| formula | symmetry | system | theory | E(ε) − E(0) [meV/atom] | ⟨σ∥⟩ (tension positive) [GPa] |
|---|---|---|---|---|---|
| AlB2P2As | I-4m2 | +2% biaxial strain in the (001) plane | AM05 | 8.575 | 4.449 |